Calculated properties

With transition-state theory on rev-vdW-DF2//r2SCAN+rVV10, we obtain for tricarbonyl(1,3-cyclohexadiene)ruthenium adsorbed on a full inhibitor layer of acetylacetone (enol) (bound by Hacac → C5H7O2* + ½ H2; 2.5 per nm²) on pristine Ru(0001) (supercell area of 1.57 nm²) (remark: not checked against measurements; with estimated vibrations) a kB T² d ln k_des/dT for molecular desorption at 250 °C of 0.56 eV, a log10[k_des,mol (s⁻¹)] at 150 °C of 11.4 and a log10[k_des,mol (s⁻¹)] at 250 °C of 12.7.
Calculations on aniline adsorbed on amorphous SiO2 with 4.1 F per nm² (1.45 nm² cell) with transition-state theory on ωB97M-V//r2SCAN+rVV10 (remark: not checked against measurements; one patch of a glass that a learned potential made; the slab has a lower form) yield a kB T² d ln k_des/dT for molecular desorption at 250 °C of 0.66 eV, a log10[k_des,mol (s⁻¹)] at 150 °C of 9.1, a log10[k_des,mol (s⁻¹)] at 250 °C of 10.6, a log10[k_des,mol (s⁻¹)] at 350 °C of 11.6 and a log10[k_des,mol (s⁻¹)] at 450 °C of 12.3.